Calculated properties

When a neutral aluminum vacancy defect (site 1 of 4) in Al8CaSr3 in Cm (supercell size: 36 atoms) is calculated with rev-vdW-DF2, the density of states within about 0.4 eV of the Fermi level is 0.503 states/eV per atom.
We ran PBEsol on aluminum incorporated on the nickel sublattice in Sn4Ni2Co in R-3m (Al doping level: 25%) and found that its density of states within about 0.4 eV of the Fermi level is 0.550 states/eV per atom.